We ran RPBE on rescaled r2SCAN geometries on the substitutional Co-Cl pair (both on Cu sites) in Cu in Fm-3m (108-site supercell, pair separation 3.60 Å, lattice-site separation 3.57 Å, 4 common host neighbors) (remark: the same calculation in r2SCAN missed its lab check on indium's pairs in Cu and Ag) and found that its E<sub>bind</sub> (> 0 attractive, < 0 repulsive) is -0.057 eV.
We ran RPBE on rescaled r2SCAN geometries on the Al-N pair (Al on Rh's site and interstitial N) in Rh in Fm-3m (108-site supercell, 3.38 Å apart, sharing 3 host neighbours, N beside 6 Rh) (remark: not checked against measurements) and found that its E<sub>bind</sub> (> 0 attractive, < 0 repulsive) is 0.121 eV.
When the interstitial-interstitial C–H complex in Mo in Im-3m (3.06 Å pair in a 108-site cell, first shells of 6 Mo for C and 4 Mo for H, 1 host atom common to both) is calculated with RPBE on rescaled r2SCAN geometries (remark: not checked against measurements; the interaction reaches far, so further shells and periodic images may matter), the E<sub>bind</sub> (> 0 attractive, < 0 repulsive) is -0.056 eV.
We ran RPBE on rescaled r2SCAN geometries on the Ga-O pair (Ga on Si's site and O off-centre on a vacant Ni site) in NiSi in Pnma (MnP type structure, 96-site supercell, 4.47 Å apart, on lattice sites 3.75 Å apart, sharing no host neighbours, O beside 3 Si) (remark: not checked against measurements; may include binding to the vacancy beside O) and found that its E<sub>bind</sub> (> 0 attractive, < 0 repulsive) is 0.023 eV.